{"compound": "ordered Hf0.5Zr0.5Se2", "space_group": "P2_1/m, monoclinic", "method": "HSE06@PBE", "calculated energy band gap [eV]": 1.47}
{"compound": "GaTlIn2Te4", "space_group": "I222, orthorhombic", "system": "(100) biaxial strain, ε = -3.6%", "method": "GGA-PBEsol", "calculated energy band gap [eV]": 0.00}
{"compound": "TaNbO4", "space_group": "Cmmm", "system": "at 5 GPa", "method": "LAK", "calculated energy band gap [eV]": 0.00}
{"compound": "CoBN2", "space_group": "P-3m1", "system": "at 8 GPa", "method": "r2SCAN+rVV10", "calculated energy band gap [eV]": 0.00}
{"compound": "PtPdEuAs2", "space_group": "P4/nmm, tetragonal", "system": "(001) in-plane biaxial strain of +3%, no out-of-plane cell relaxation", "method": "GGA-PBE", "calculated energy band gap [eV]": 0.00}
{"compound": "cubic rubidium germanium iodide", "system": "under 1 GPa", "method": "HSE06@PBE", "calculated energy band gap [eV]": 0.94}
{"compound": "SiSn", "space_group": "C2/c", "method": "GGA-PBEsol", "remark": "doubtful: the gap is so narrow that the bands may be crossed or inverted", "calculated energy band gap [eV]": 0.14}
{"compound": "GeHfO4", "space_group": "P-42_1m, tetragonal", "method": "PBE0@PBE", "calculated energy band gap [eV]": 5.11}
{"compound": "Bi2S3 (bismuth sulfide)", "space_group": "R-3m, rhombohedral", "system": "in the Bi2Se3 lattice", "method": "PBE0", "calculated energy band gap [eV]": 1.94, "lab value": "unstrained Bi2S3 (Pnma): band gap = 1.3 eV (direct)"}
{"compound": "TaNbCo4", "space_group": "P-6m2", "system": "-0.8% biaxial strain in the (0001) plane", "method": "GGA-PBE", "calculated energy band gap [eV]": 0.00}
{"compound": "GeSc2Se2Te2", "system": "sheet", "method": "RPBE", "calculated energy band gap [eV]": 0.00}
{"compound": "PbZnO2", "system": "two-dimensional crystal", "method": "DFT-LDA", "calculated energy band gap [eV]": 1.78}
{"compound": "TiMoCo2Si2", "space_group": "Pmn21", "method": "GGA-PBE", "calculated energy band gap [eV]": 0.00}
{"compound": "t-hafnium oxide", "system": "(001) biaxial strain, ε = -3%", "method": "HSE06@PBE", "calculated energy band gap [eV]": 6.49, "lab value": "unstrained HfO2 (phase not stated): band gap = 5.8 eV (approximate)"}
{"compound": "ordered SnS0.375Se0.375Te0.25", "space_group": "Pm, monoclinic", "system": "-1.5% uniaxial strain parallel to [100]", "method": "HSE06@PBE", "remark": "doubtful: the k-points may have missed a band edge, or a crossing of bands", "calculated energy band gap [eV]": 0.75}
{"compound": "ordered Mg0.25Cd0.5Zn0.25S", "space_group": "P3m1, trigonal", "system": "+1% uniaxial strain parallel to [1-100]", "method": "HSE06@PBE", "calculated energy band gap [eV]": 2.45}
{"compound": "ordered Ta0.2Nb0.8N", "space_group": "R-3m, rhombohedral", "system": "under 16 GPa", "method": "GGA-PBE", "calculated energy band gap [eV]": 0.00}
{"compound": "Zn3SeTe2", "space_group": "I-4m2, tetragonal", "system": "ε = +2.4% along [001], all other strain components zero", "method": "PBE0@PBE", "calculated energy band gap [eV]": 2.55}
{"compound": "Si2CSn", "space_group": "Pmm2, orthorhombic", "system": "under 5 GPa", "method": "optB88-vdW", "calculated energy band gap [eV]": 0.00}
{"compound": "YGaN2", "space_group": "P3m1", "system": "at 3 GPa", "method": "HSE", "calculated energy band gap [eV]": 1.88}
{"compound": "15R-ZnS", "space_group": "R3m", "system": "at 9 GPa", "method": "HSE", "calculated energy band gap [eV]": 3.95, "lab value": "ZnS (zincblende, F-43m) at ambient pressure: band gap = 3.7 eV (300 K)"}
{"compound": "TiPbO2S", "space_group": "Amm2, orthorhombic", "system": "under 12 GPa", "method": "optB86b-vdW", "calculated energy band gap [eV]": 0.39}
{"compound": "HfTa2C3", "space_group": "I4/mmm", "system": "+1.6% uniaxial strain along [100]", "method": "GGA-PBE", "calculated energy band gap [eV]": 0.00}
{"compound": "zinc-blende SiGe", "space_group": "F-43m", "method": "DFT-LDA", "calculated energy band gap [eV]": 0.45, "lab value": "Si0.5Ge0.5 (alloy, amorphous): optical gap = 1.43 eV (film, hydrogenated a-Si,Ge:H, about 50 at.% Ge, magnetron sputtered, Tauc plot)"}